Within r2SCAN, from the Fermi surface, Pd4SnAs [Pnma, no. 62] is found to have a mean plasma frequency of 3.64 eV.